At the r²SCAN+rVV10 level, the reaction GeCl2(g) + H* → GeHCl2* (insertion in a surface bond) at a surface Ge atom on H-covered Ge(001)-2×1 (2.56 nm² cell) shows a length of the new Ge-Ge bond in the product of 2.42 Å and a length of the new Ge-H bond in the product of 1.53 Å.